BiSbTeS2 in R-3m was studied in HSE, where its calculated direct band gap equals 1.20 eV.
Within HSE, Cs2PbSe2 in Ibam is found to have a calculated VBM–CBM gap of 2.17 eV.